α-Al2O3 (R-3c), La on Al's site next to Si on Al's site, in its lowest form at each charge
functional: r2SCAN
remark: the pair may not be bound; one charge would lose its carrier to a band; not checked against measurements
transition level above valence band (+2/+1): -0.04 eV
pressure coefficient of the transition level's height above the valence band (+2/+1): -3 meV/GPa
pressure coefficient of the transition level's depth below the conduction band (+2/+1): 53 meV/GPa

monoclinic YAl3N4 (No. 8), Li_Al, ordered compound, not a random alloy, Wyckoff site 2a, 4 × N at d_avg = 1.95 Å
functional: DD-RSH-CAM
transition level above valence band (0/-2): 2.04 eV
transition level below conduction band (0/-2): 2.22 eV

ordered Hf0.5Zr0.5O2 (No. 4), Ta_Hf, chemically ordered alloy
functional: G₀W₀@r2SCAN + r2SCAN relaxation energies
remark: spin-orbit coupling matters here, and is left out; less sure for a partly filled d or f shell; an unsure finite-size correction; the carriers may be the host's own; a charge may not be stable; the host's gap may be too narrow; not converged with the cell's size; not checked against measurements
transition level above valence band (-3/-5): 5.45 eV

tetragonal ZrSiO4 (No. 141), Y_Zr–P_Si center, energetically preferred configuration in each charge state
functional: HSE06
remark: the pair may not be bound; its two charges lie on unlike sites or axes; not checked against measurements
transition level above valence band (0/-2): 5.91 eV
pressure coefficient of the transition level's height above the valence band (0/-2): 24 meV/GPa
pressure coefficient of the transition level's depth below the conduction band (0/-2): 3 meV/GPa